VAg3 [Pm-3m]; SevenNet-l3i5 (machine-learned potential); aggregate compressional wave velocity VP 3.942 km/s; polycrystalline transverse sound velocity 1.942 km/s; Debye temperature from elastic wave velocities 248.9 K
V9TiRe2 [Cmmm]; PBEsol; aggregate compressional wave velocity VP 5.752 km/s; polycrystalline transverse sound velocity 2.574 km/s; Debye temperature from elastic wave velocities 364.5 K
ScPt2Si2 [C2/m]; PBEsol; aggregate compressional wave velocity VP 5.055 km/s; polycrystalline transverse sound velocity 2.528 km/s; Debye temperature from elastic wave velocities 333.0 K
SrAgAuAl3 [P63/mmc]; HSE12; aggregate compressional wave velocity VP 4.723 km/s; polycrystalline transverse sound velocity 2.760 km/s; Debye temperature from elastic wave velocities 335.3 K
Ti10PbSi [C2/m]; PBEsol (remark: doubtful: it relaxed to a cell whose proportions differ from the given one's by over 8%); aggregate compressional wave velocity VP 5.282 km/s; polycrystalline transverse sound velocity 2.384 km/s; Debye temperature from elastic wave velocities 313.6 K
Ti2Al3 [C2/m]; PBEsol; aggregate compressional wave velocity VP 7.158 km/s; polycrystalline transverse sound velocity 3.926 km/s; Debye temperature from elastic wave velocities 518.1 K
Hf6Mn3Ni2Ir [Immm]; PBEsol; aggregate compressional wave velocity VP 4.526 km/s; polycrystalline transverse sound velocity 2.308 km/s; Debye temperature from elastic wave velocities 308.4 K
Zr3VO [Pm-3m]; PET-OMat-S (machine-learned potential); aggregate compressional wave velocity VP 5.167 km/s; polycrystalline transverse sound velocity 2.511 km/s; Debye temperature from elastic wave velocities 320.7 K
MgCdZnSeS2 [C2]; PBEsol; aggregate compressional wave velocity VP 4.619 km/s; polycrystalline transverse sound velocity 2.215 km/s; Debye temperature from elastic wave velocities 260.3 K
MnSi2 [P4/mmm]; PBEsol; aggregate compressional wave velocity VP 8.159 km/s; polycrystalline transverse sound velocity 4.592 km/s; Debye temperature from elastic wave velocities 652.7 K
Sn2SiGe [Imm2]; PET-MAD-S 1.6 (machine-learned potential); aggregate compressional wave velocity VP 4.338 km/s; polycrystalline transverse sound velocity 2.461 km/s; Debye temperature from elastic wave velocities 267.9 K
Ba2Ga2Al2Se5S3 [P1]; PBEsol; aggregate compressional wave velocity VP 3.591 km/s; polycrystalline transverse sound velocity 2.018 km/s; Debye temperature from elastic wave velocities 223.2 K
Fe2Pd7 [Fmmm]; PBEsol; aggregate compressional wave velocity VP 5.066 km/s; polycrystalline transverse sound velocity 2.486 km/s; Debye temperature from elastic wave velocities 344.6 K
Ti7InN2 [Fm-3m]; SevenNet-0 (machine-learned potential); aggregate compressional wave velocity VP 6.259 km/s; polycrystalline transverse sound velocity 3.105 km/s; Debye temperature from elastic wave velocities 422.9 K
In2Ga2AsSb2P [Pm]; PET-OMat-S (machine-learned potential); aggregate compressional wave velocity VP 4.006 km/s; polycrystalline transverse sound velocity 2.261 km/s; Debye temperature from elastic wave velocities 243.8 K
Sr3HgF8 [Pm-3m]; r2SCAN; aggregate compressional wave velocity VP 4.753 km/s; polycrystalline transverse sound velocity 2.359 km/s; Debye temperature from elastic wave velocities 314.4 K